PBEsol on HSE06 geometries gives W incorporated on the Zr sublattice in m-zirconium(IV) oxide (charge 0, spin 1, about C1 symmetry, nucleus: W with 7 O at 2.02 to 2.20 Å, part of the defect and with the most spin) (remark: transition-metal guests' couplings missed their lab check; the orbital term is left out, and may be large; the isotropic part lacks core polarization) a b(¹⁸³W) (hyperfine tensor with A∥ = a + 2b) of 9.39 MHz. HSE06 on r²SCAN+rVV10 geometries gives 6L WS2 with layer sequence AbA–BcB–AbA–CaC–AbA–BcB (bottom to top) (sites lettered from the bottom, anions in capitals) (remark: not checked against measurements) a calculated bandgap energy of 1.65 eV. r²SCAN+rVV10//rev-vdW-DF2 gives SiCl adsorbed on a silicon-terminated Mo3Si(110) slab precovered with 8.9 carbon atoms per nm² (1.35 nm² cell) (remark: the same calculation in rev-vdW-DF2 missed its lab check on clean surfaces; the surface itself rearranges; the layer rearranges into a higher form than its reference, and a lower one may exist; may include a further rebuilding of the surface) a formation energy referenced to gas-phase SiH4, HCl and H2 of -0.82 eV. LAK on r²SCAN geometries predicts that an O atom (neighbours Ga at 1.89 Å (which has 5 O), In at 2.06 Å (5 O), In at 2.20 Å (5 O); 2.24 Å from the defect) at an O vacancy holding one H (charge -1; as H on metal; the missing O was bonded to 2 In and 1 Ga; nearest metals Ga at 1.9 Å, In at 2.3 Å, In at 2.3 Å, In at 3.3 Å and In at 3.5 Å) in amorphous 3:2:1 indium-gallium-zinc oxide (remark: such values missed their lab check; a learned potential made the glass; it may ionize in a larger cell; metals trap two of the electrons, and in HSE06 such forms are almost never as stable as charge +1) has a ¹⁷O C_Q of -3.53 MHz and an EFG tensor asymmetry of 0.80. rev-vdW-DF2 gives the reaction Hf(NH3)Cp2Cl2* → Hf(HCl)(NH2)Cp2Cl* on Hf/N-terminated HfN(100) (remark: this method puts whole depositions too far uphill; an adsorbate's ring lies on the surface, and has nearly left its metal) a ΔE of reaction with adsorbates at infinite separation of -0.20 eV. PBEsol ΔSCF on r²SCAN+rVV10 geometries predicts that a Cl atom (bonded to Hf, and to 2 Ga of the surface) of intact adsorbed HfCl4 on adsorbate-free β-Ga2O3(010) (coverage 0.73 per nm²) (remark: its lab check passed, but had no case like this; the surface is metastable, as it has a lower form; at best metastable, as a reacted form is lower; a bond of the surface opens) has a Cl 2p3/2 BE (vs. E_vac of the adsorbate-free surface, one-point calibration to experiment) of 205.69 eV. DFT-r2SCAN gives vanadium hopping between interstitial positions in WSi2 (tungsten silicide) (I4/mmm) (remark: not checked against measurements) an activation energy for migration within the (001) plane of 1.02 eV and a barrier to long-range 3D migration of 2.34 eV. harmonic transition-state theory on rev-vdW-DF2 predicts that the reaction Rh(acac)2* + O* → Rh(CH3C(O)CHC(CH2)O)(acac)* + OH* on Rh(100) (acac: acetylacetonate) (remark: this method missed its lab check on barriers) has a log₁₀(k1/s⁻¹), forward step, per site with θ = 1 for each adsorbed reactant, T = 200 °C of 4.9, a log₁₀(k1/s⁻¹), forward step, per site with θ = 1 for each adsorbed reactant, T = 300 °C of 6.1, a log₁₀(k1/s⁻¹), forward step, per site with θ = 1 for each adsorbed reactant, T = 400 °C of 7.0 and a common logarithm of the rate constant of the back reaction in s⁻¹ per site, at 300 °C and unit coverages of 3.5. ωB97M-V/C-PCM//B3LYP-D4 predicts that the aqueous cleavage of the Si-H bond of Si(OSiH3)2(SiH3)-H (a cluster model of silicon's native oxide) by HF2⁻ with NH4⁺ (3 further explicit waters, etchant at 1 mol/L, its parts already together, associative path) (remark: this method missed its lab check) has a Gibbs free energy of activation ΔG‡ at 25 °C for the greatest climb from the reactants or any previously reached minimum of 69.0 kJ mol⁻¹ and a log10 k (Eyring, per bond, k in s⁻¹, 25 °C, 1 M preassociated etchant) of 0.7. DFT-HSE06 gives a Si atom (bonded to 4 N at 1.70 to 1.78 Å; 3.4 Å from the defect's centre; 3.2 Å into the amorphous Si3N4 from the interface at the N face (000-1) of Al0.25Ga0.75N) at an N vacancy (charge +1; 4.0 Å into the amorphous Si3N4 from the interface at the N face (000-1) of Al0.25Ga0.75N) in a stack of Si3N4/Al0.25Ga0.75N stack with interfaces on the polar Al0.25Ga0.75N faces (remark: one small model of the interface) an IAO atomic charge of silicon in the electronic ground state of 1.45 e. r²SCAN+rVV10 gives a C atom (bonded to 3 H and C; one of 2 alike) of intact adsorbed ZnEt2 on hydroxylated (0001) slab of wurtzite ZnO (bridging OH: 5.6 nm⁻²) (coverage 0.92 per nm²) (remark: the slab has an unscreened polarization field; at best metastable, as a reacted form is lower; a bond of the surface opens) a shortest C–H bond of 1.09 Å, a C-H bond length (max) of 1.10 Å, a bond length d(C-C) of 1.54 Å and a height relative to the topmost heavy atom of the surface before adsorption of 2.5 Å. DFT-r2SCAN predicts that a defect pair of Sr incorporated on the Hf sublattice and Ta incorporated on the Hf sublattice in monoclinic hafnium(IV) oxide (charge -1) (remark: such values missed their lab check, which had only other elements) has an initial-state shift in Hf 4f core-electron binding energy (ΔCEBE) from its perfect-crystal value, for a single atom 3.7 Å from the defect center of -0.43 eV, an initial-state ΔBE(Hf 4f) w.r.t. perfect crystal (one atom at r = 4.5 Å from defect center, 3rd highest value of 3 site types at this r) of -0.37 eV, a Hf 4f BE shift vs. defect-free bulk in the initial-state approximation (single atom 4.5 Å from the defect centre, 2nd highest in value of 3 environments at this distance) of -0.23 eV and an initial-state Hf 4f core-level binding-energy shift relative to the perfect crystal (single atom 4.5 Å from the defect center, highest value among 3 inequivalent sites at that distance) of -0.07 eV. DFT-r2SCAN gives Be on Pt's site in PtAl2 (Fm-3m) (rich limits set by the pure elements or spontaneous vacancies, ignoring other compounds) (remark: not checked against measurements) a solution energy of Be under Pt-rich conditions, relative to bulk Be of 2.90 eV and a solution energy of Be under Al-rich conditions, relative to bulk Be of 0.00 eV. rev-vdW-DF2 gives the band of the Si-O stretch of O bonded to Si and Zr (mixed with the Zr-O stretch of O bonded to Si and Zr; one mode per cell) at the reacting site after the step O-SiMe3* + ZrCl4 → O-ZrCl3* + SiMe3Cl (earlier: SiMe3(NMe2) binds at O-H and loses NMe2 as HNMe2) on hydroxylated (101) face of α-cristobalite SiO2 with 4.9 OH nm⁻² present as single silanols (1.6 nm² cell) (remark: not checked against measurements; the product may have lower forms) a per-cell infrared absorption intensity for light polarized normal to the surface of 430 km/mol. DFT-HSE06 predicts that Mo incorporated on the Ga sublattice in CuAu-type In0.5Ga0.5As (an ordered alloy, in its lowest form at each charge) (remark: not checked against measurements) has a ΔE^f (q = +1, EF = Ev, hydrostatic, ΔV/V0 = -1.5%) of 26 meV, a ΔE^f (q = +1, EF = Ev, hydrostatic, ΔV/V0 = +1.5%) of -24 meV, a formation energy at -2% (001) biaxial strain relative to the unstrained crystal, charge state +1, Fermi level at the valence band maximum of 120 meV, a formation energy at +2% (001) biaxial strain relative to the unstrained crystal, charge state +1, Fermi level at the valence band maximum of -78 meV, a strain-induced shift in formation energy, uniaxial stress along tetragonal [100], -1% strain, q = +1, EF = E_VBM of 67 meV and a strain-induced shift in formation energy, uniaxial stress along tetragonal [100], +1% strain, q = +1, EF = E_VBM of 6 meV. r²SCAN ΔSCF on HSE06 geometries gives a Si atom (bonded to 3 O at 1.63 to 1.64 Å and 1 Si at 2.56 Å; 1.4 Å from the defect's centre; 4.1 Å into the amorphous SiO2 from the interface at the C face (000-1) of 4H-SiC) at an O vacancy (charge 0; 5.4 Å into the amorphous SiO2 from the interface at the C face (000-1) of 4H-SiC) in a stack of nitrided SiO2 on the (0001) and (000-1) faces of 4H-SiC (remark: atoms' shifts narrowly missed their lab check; one small model of the interface; the frozen core made Si's shifts 12% too large in test molecules) an EB(Si 2p, with defect) − EB(Si 2p, same atom without defect) of -0.61 eV. transition-state theory on r²SCAN+rVV10 predicts that the reaction Zn-O + HF → Zn-F + H-O of one molecule with one Zn-O bond in a-Zn2SiO4 (at one 1.95 Å bond picked as typical, with the attacked Zn bonded to 4 O, and the leaving O to 1 Si and 2 Zn at angles of 109° and 135° to the bond) (remark: not checked against measurements; a learned potential made the glass; other bonds change too; the search is unsure in glasses with a metal; rough, as the saddle's unstable mode wasn't resolved; the attacked bond doesn't fully break; a higher saddle may lie on the way; no tunnelling or back reaction) has a base-10 logarithm of the per-bond reaction rate in s⁻¹ under equilibrium with the gas phase (p = 1 bar, T = 400 °C) of 0.3 and a base-10 logarithm of the per-bond reaction rate in s⁻¹ under equilibrium with the gas phase (p = 1 bar, T = 900 °C) of 2.3. r²SCAN with HSE06 band edges gives H incorporated on the Sb sublattice in ordered AlSb0.125As0.875 (F-43m) (an ordered alloy) a zero-phonon line (ZPL) for electron capture at q = +2 of 0.90 eV, a Franck–Condon relaxation energy on electron trapping by the +2 charge state of 0.49 eV and a classical energy barrier to non-radiative electron capture by the defect in charge state +2 of 0.08 eV. DFT-r2SCAN predicts that an H atom (neighbours Zn at 1.63 Å (which has 3 O), Ga at 1.79 Å (4 O); nearest O at 2.42 and 2.50 Å) at interstitial H (charge -1; as H on metal; nearest metals Zn at 1.6 Å, Ga at 1.8 Å, Ga at 2.9 Å, Zn at 3.1 Å and Zn at 3.2 Å) in amorphous ternary oxide containing gallium and zinc in a mole ratio of 2 to 1 (remark: such values missed their lab check, which had only other elements; a learned potential made the glass; usually not the lowest form at this charge) has a C_Q(²H) of 0.051 MHz and an EFG tensor asymmetry of 0.64. harmonic transition-state theory on rev-vdW-DF2 gives the reaction Cu(hfac)(cod)* → Cu(cyclo[CH2CH2CHCHCH2CHCHCH])(hfac)* + H* on Al/Cu-terminated θ-CuAl2(101) (cod: 1,5-cyclooctadiene, hfac: hexafluoroacetylacetonate) (remark: this method missed its lab check on barriers; a bond is so stretched that an adsorbate may be little more than its pieces; it probably has a faster way to split; further bonds break past the saddle) a common logarithm of the rate constant of the back reaction in s⁻¹ per site, at 300 °C and unit coverages of 3.3. r²SCAN on r²SCAN+rVV10 geometries gives a surface O atom (bonded to H and 2 Al, and to B of the adsorbate; level with the adsorbate-free surface's top heavy atom) beside the adsorbed product of the step O-H* + O-BCl2* → (O)2BCl* + HCl (earlier: BCl3 binds at O-H and loses Cl as HCl) on hydroxylated α-Al2O3 (0001) facet with bridge-bonded OH at a surface concentration of 15.3/nm² (coverage 0.73 per nm²) (remark: the product may have lower forms) a ground-state QTAIM charge of O of -1.50 e and a final-state partial charge on O from Bader analysis, including the charge of the core hole of -1.03 e. r²SCAN+rVV10 + harmonic transition-state theory on rescaled r²SCAN geometries and vibrations predicts that He hopping between interstitial positions in NiSi2 (nickel disilicide) (Fm-3m) (on the way He takes a site of Si and pushes that atom out) (remark: not checked against measurements; a lower path may have been missed) has a log10 diffusivity (m²/s, T = 100 °C) of -51.7, a log10 diffusivity (m²/s, T = 400 °C) of -31.0, a log10 diffusivity (m²/s, T = 800 °C) of -21.3, an Arrhenius activation energy Ea of diffusion at 400 °C of 3.44 eV and a common logarithm of the diffusion frequency factor D₀ in m²/s at 400 °C of -5.2. ωB97M-V//ωB97X-D3(BJ) gives the product complex of the gas-phase ligand exchange Co(tmeda)Cl2 + Zn(C2H5)2 → Co(tmeda)(C2H5)Cl + Zn(C2H5)Cl (quartet; tmeda: tetramethylethylenediamine) (remark: not checked against measurements) a H(298 K) − ΣH(free reactants, 298 K) of -44.3 kJ mol⁻¹. DFT-r2SCAN gives Mg-Ti co-doped wurtzite GaN with 8.33% Mg and 8.33% Ti on the cation sites ((0001) film at -2% biaxial strain, one quasi-random Ga40Mg4Ti4N48 cell, lowest unconstrained path found for polarization reversal in 48 formula units) (remark: not checked against measurements) a ΔEsw (switching barrier) of 107.9 meV per formula unit.